compound, functional, remark, bond dissociation energy (BDE) at 0 K [eV]
gas-phase dissociation NbF5(NHMe2) → NbF4(NHMe2) + F, B2GP-PLYP-D3(BJ)//ωB97X-D3(BJ), not checked against measurements, 5.46